Ge2I6Pb (space group R-3m) by r2SCAN+rVV10 (on a learned potential's structures, which DFT didn't relax again where its forces were small, with any size correction from that potential's own relaxations) (remark: here with no correction for the supercell's size) => I vacancy migration barrier along the lowest-energy path 0.66 eV
Ca2I6Pb (space group R-3m) by r2SCAN+rVV10 (on a learned potential's structures, which DFT didn't relax again where its forces were small, with any size correction from that potential's own relaxations) => I vacancy migration barrier along the lowest-energy path 0.601 eV